DFT results

HSE12 gives the (101) surface of TlAlPo2 (I4/mcm) (10.7 Å film) a computed bandgap energy of 1.4 eV.